{"compound": "Ta2MoWS8", "space_group": "Pmm2", "method": "r2SCAN+D3(BJ)", "density of states within about 0.4 eV of the Fermi energy [states/eV per atom]": 0.414}
{"compound": "In2AlPAs2", "space_group": "P3m1", "system": "at 6 GPa", "method": "PBEsol", "atomic volume [Å3/atom]": 24}
{"compound": "Sr3Mg2Bi4", "space_group": "C2/m", "method": "TPSS", "calculated band gap E_g [eV]": 0.0}
{"compound": "SrCuO2", "space_group": "Cmcm", "system": "-3.6% uniaxial strain along [001], other dimensions held", "method": "r2SCAN", "mean NN distance [Å]": 2.041, "shortest Cu nearest-neighbour distance [Å]": 1.898, "longest center-to-vertex distance in the Cu coordination polyhedron [Å]": 1.907}
{"compound": "SnS2", "space_group": "R-3m", "method": "r2SCAN+D3(BJ)", "remark": "doubtful", "hole effective mass (harmonic mean over directions) [m_0]": 1.304}
{"compound": "RhPtCuAl6", "space_group": "P4mm", "method": "LDA", "remark": "doubtful: it includes the strain energy of another functional's geometry", "formation energy per atom [eV atom⁻¹]": -0.4}
{"compound": "AlFeO3", "space_group": "R-3c", "method": "PBEsol", "remark": "doubtful", "reflectance at 589 nm [%]": 29.21, "refractive index at 589 nm": 1.970, "imaginary part of the refractive index at 589 nm": 1.520, "refractive index at 193 nm": 1.817, "imaginary part of the refractive index at 193 nm": 1.563}
{"compound": "Pd8TeS", "space_group": "P-4", "system": "[110]–[001] shear strain: +3%", "method": "HSE06", "calculated band gap E_g [eV]": 0.0}